- AgReO₄ (I4₁/a, no. 88), temp. 300 K: DFT (r2SCAN) median free path of the heat carriers 2.0 nm, median vg of heat-carrying phonons 1.3 km/s, median relaxation time τ of the heat carriers 1.7 ps
- Sr3As4 (Fdd2), at 300 K: r2SCAN+rVV10 median free path of the heat carriers 31 nm, median vg of heat-carrying phonons 2.1 km/s, median relaxation time τ of the heat carriers 14 ps
- antiperovskite Mg₃BiN, temp. 600 K: DFT (r2SCAN) median free path of the heat carriers 12 nm, median vg of heat-carrying phonons 2.8 km/s, median relaxation time τ of the heat carriers 5.0 ps
- BaMg₅Si₃ (Cmcm, no. 63), temp. 600 K: DFT (r2SCAN) median free path of the heat carriers 4.4 nm, median vg of heat-carrying phonons 2.6 km/s, median relaxation time τ of the heat carriers 2.6 ps
- Ag₂Sc₂GeO₆ (C2/m, no. 12), temp. 600 K: DFT (r2SCAN) median free path of the heat carriers 15 nm, median vg of heat-carrying phonons 3.8 km/s, median relaxation time τ of the heat carriers 3.8 ps
- MnVSbO6 (Pbcn), at 300 K: r2SCAN+U median free path of the heat carriers 38 nm, median vg of heat-carrying phonons 3.2 km/s, median relaxation time τ of the heat carriers 11 ps
- MgGe(BO₃)₂ (R-3, no. 148), temp. 300 K: DFT (r2SCAN) median free path of the heat carriers 41 nm, median vg of heat-carrying phonons 4.6 km/s, median relaxation time τ of the heat carriers 8.4 ps
- Cu₂CoO₃ (Pmmn, no. 59), temp. 300 K: r2SCAN+U median free path of the heat carriers 52 nm, median vg of heat-carrying phonons 2.8 km/s, median relaxation time τ of the heat carriers 18 ps